First-principles data

crystal; space group; system; method; remark; result
NbNiSi; F-43m; -2.25% biaxial strain in the (111) plane, other dimensions held; SevenNet-0 (machine-learned potential); -; "total energy per atom referenced to zero strain 17.73 meV atom⁻¹; ⟨σ∥⟩ (tension positive) -8.774 GPa"
SnTiCs4Cl12; P4/mmm, #123; at p = 0.5 GPa; LDA; -; effective mass of electrons 2.42 m_0
SrLa4HgSe8; I-4; -; PET-MAD-S 1.6 (machine-learned potential); without LO-TO splitting; top zone-centre optical mode 170 cm^-1
Al2YLaS6; R32, #155; -; CHGNet 0.3.0 (machine-learned potential); -; V/N 20.2 Å3/atom
Na6PBi; P-6m2, #187; +2.25% (0001) biaxial strain; PET-OMAD-S (machine-learned potential); -; "total energy per atom referenced to zero strain 4.507 meV atom⁻¹; ⟨σ∥⟩ (tension positive) 1.135 GPa"
SnGe4SeTe4; R3m; +1.2% biaxial strain in the (0001) plane; rVV10; doubtful; effective mass of electrons 0.26 m_0
SnMg2GeO6; R3, #146; -; GW (G0W0@PBEsol); -; computed Eg (direct) 5.046 eV
Cu4AgCo; Cm, #8; -; PBEsol; -; net spin moment 0.24 μB per atom
ordered Mg0.5Zn0.5O; Pmn21, #31; +0.5% (001) biaxial strain; PBEsol; -; "total energy per atom referenced to zero strain 0.214 meV atom⁻¹; ⟨σ∥⟩ (tension positive) 0.620 GPa"
Ga2SeS; -; sheet; PBE; doubtful; VBM depth below vacuum 5.89 eV
hafnium nitride bromide (HfNBr); -; two-dimensional crystal, +1% equibiaxial in-plane strain; PBEsol; -; lowest zone-centre optic mode frequency (negative when imaginary) 48.73 cm^-1
WSnO5; Pmn21, #31; uniaxial [001] strain of +2.4%, laterally clamped; PET-OMAD-S (machine-learned potential); -; "total energy per atom referenced to zero strain 5.019 meV atom⁻¹; σ (uniaxial, tension positive) 4.580 GPa"
Co8Nb3Ti; P-4m2, #115; -0.5% (001) biaxial strain; PBE; -; ε⊥ (normal to the (001) plane) 0.475 %
AlGa2As3; Imm2, #44; uniaxial [010] strain of +1.6%, laterally clamped; GFN1-xTB (tight binding); -; lowest zone-centre optic mode frequency (negative when imaginary) 62.40 cm^-1
Mo2NbS3Se3; P3m1, #156; +1.5% (0001) biaxial strain; PBE+rVV10L; -; computed energy band gap 0.00 eV
bismuth nickel oxide (BiNiO3); R3c, #161; +4.5% (11-20) biaxial strain; revPBE; -; net spin moment 0.18 μB per atom
scandium sesquitelluride (Sc2Te3); -; two-dimensional crystal, uniaxial strain of +2% parallel to the shortest primitive vector, no Poisson relaxation; HSE06; -; computed Eg (direct) 1.948 eV
RuPdSi; P-62m, #189; +2% (0001) biaxial strain; r2SCAN; -; "DOS within ~0.2 eV of EF 0.557 states/eV per atom; spin polarisation in the vicinity of the Fermi level -8.57 %; highest spin magnetic moment among all atomic sites 0.446 Bohr magnetons"
NbTa2C3; Ima2, #46; -; LDA; -; V/N 11.7 Å3/atom
Mo3ZrTe8; Pm, #6; +1.2% axial strain in the [001] direction; rVV10; -; "a 6.633 Å; unit-cell edge length b 3.573 Å; c 13.91 Å; theoretical density 7.069 g/cm³; mean distance to the closest neighbouring atom 2.806 Å; smallest first-neighbour distance of molybdenum 2.742 Å"
Al2GaBSb4; P3m1, #156; -; PET-MAD-S 1.6 (machine-learned potential); -; "G_VRH 33.87 GPa; Young's modulus (Voigt–Reuss–Hill average) 84.84 GPa; second-order elastic constant C11 100.5 GPa; second-order elastic constant C12 35.17 GPa; second-order elastic constant C13 26.95 GPa; second-order elastic constant C33 137.9 GPa"
ordered Ge0.625Sn0.375; P3m1, #156; -1.2% axial strain in the [0001] direction; r²SCAN+rVV10; -; computed energy band gap 0.00 eV
WAgO3; Pm-3m, #221; -; PBEsol; -; "theoretical density 9.545 g/cm³; mean distance to the closest neighbouring atom 2.109 Å; a 3.895 Å; ⟨d⟩ from the Ag site to its 12 NNs 2.754 Å"
Pb4V3O13Se; R3m, #160; -; PBE+U; -; net spin moment 0.14 μB per atom
GeSi5; P3m1, #156; at p = 3 GPa; PBEsol; -; computed Eg (direct) 1.459 eV
half-Heusler NiLuSb; F-43m, #216; -; PBE+U; -; B0 95 GPa
WHf3Si2; C2, #5; keeping the Ta3WSi2 lattice; LDA; -; computed energy band gap 0.00 eV
WSeTe; R3m, #160; -; PBE+D3(BJ); -; V/N 22.1 Å3/atom
Ti3ZrSi3Ge; Pm, #6; -0.75% (001) biaxial strain; PBE; -; V/N 15.9 Å3/atom
NbAl2; P6/mmm; -; r2SCAN; -; V/N 16.2 Å3/atom
CoFeLa2O6; P-1, #2; +3% axial strain in the [100] direction; MACE-MPA-0 (machine-learned potential); -; V/N 12.5 Å3/atom
In2Ge2O5; P-3m1, #164; -; rVV10; -; effective mass of electrons 0.16 m_0